DFT results

| formula | space group | system | functional | magnetic moment [μB per atom] |
|---|---|---|---|---|
| CaReF<sub>6</sub> | R-3 | - | DD-RSH-CAM | 0.38 |
| MnRhPtGa | F-43m | - | HSE06 | 1.28 |
| SnVS<sub>3</sub>Se | P3m1 | with the lattice vectors of SnTaS<sub>3</sub>Se | r2SCAN+rVV10 | 0.17 |
| MoRhNi | P6<sub>3</sub>/mmc | - | WC | 0.23 |